AuPd₆Ni₂ (space group C2/m) was studied in r²SCAN, where its N(EF) with SOC equals 0.72 per eV per atom. Within r²SCAN+rVV10, Nb₂TaTe₆ (space group C2/m) is found to have a N(EF) with SOC of 0.34 per eV per atom. Within r²SCAN, Al₂Cu₂PdCoHf₂ (space group P-4m2) is found to have a N(EF) with SOC of 0.34 per eV per atom. Within r²SCAN, Ga₇Pt₁₂La₂ (space group P-6) is found to have a N(EF) with SOC of 0.38 per eV per atom. Rh₂Nb₃Ta₃ (space group R32) was studied in r²SCAN, where its N(EF) with SOC equals 0.46 per eV per atom and its atomisation energy per atom including spin-orbit effects equals 6.86 eV per atom. PtY₆As₂S₃ (space group C2/m) was studied in r²SCAN, where its N(EF) with SOC equals 0.52 per eV per atom. Within r²SCAN, Au₂YCa (space group Amm2) is found to have a N(EF) with SOC of 0.49 per eV per atom. CoIrGaAl (space group P4mm) was studied in r²SCAN, where its N(EF) with SOC equals 0.23 per eV per atom.